| crystal | symmetry | case | theory | remark | result |
|---|---|---|---|---|---|
| Al2SbAs | P-4m2, #115 | - | HSEsol | - | formation energy from the elements -0.4 eV atom⁻¹ |
| WC-type hafnium monosulfide | - | interstitial helium atom | DFT (r2SCAN) | in a cell of 12 atoms | single-atom helium binding energy in the host -3.16 eV; relaxation volume of one He interstitial 6.9 Å³ |
| rock-salt neodymium bismuthide | - | - | DFT (r2SCAN) | - | mass density 8.52 g/cm^3; energy relative to competing phases -256 meV/atom; density of states at the Fermi level 0.12 per eV per atom |
| Tl2CdSiTe4 (310) | I-42m, #121 | - | r2SCAN+rVV10 | - | surface energy γ 0.4 J m-2 |
| Ti5V (100) | Amm2, #38 | - | DFT (r2SCAN) | - | ΔE_ads of undissociated CH4 at the r²SCAN level -0.12 eV |
| Sb2AsS2 | C2/m, #12 | - | QSGW | - | theoretical VBM–CBM gap 0.9 eV |
| Bi3GaS6 | R3m, #160 | - | HSE06+D3 | - | theoretical minimum direct energy gap 1.20 eV; mass density 6.44 g/cm^3; energy relative to competing phases 120 meV/atom |
| Ca2RuO4 (dicalcium ruthenate) | Pbca, #61 | - | DFT (r2SCAN) | - | formation energy from the elements -2.4 eV atom⁻¹ |
| In7AlAs8 | F-43m, #216 | - | the study of doping limits (r2SCAN, against HSE06's band edges) | - | depth of the n-type pinning level below the bottom of the conduction band -1.07 eV; E_F − E_V at the p-type doping limit -0.41 eV |
| half-Heusler ZrRhSb | - | interstitial hydrogen atom | the study of a defect (r2SCAN+rVV10, against HSE06's band edges) | - | energy of formation of the defect with the Fermi energy at the gap centre, in the growth limit that favours it 1.68 eV |
| TaCu3 | P4/mmm, #123 | - | DFT (r2SCAN) | - | shear modulus of elasticity 48 GPa; Young's modulus E 133 GPa |
| HfNb2C2 | R-3m, #166 | - | DFT (r2SCAN) | - | mass density 9.58 g/cm^3; energy relative to competing phases 8 meV/atom; cohesive energy per atom 7.67 eV atom⁻¹; density of states at the Fermi level 0.22 per eV per atom |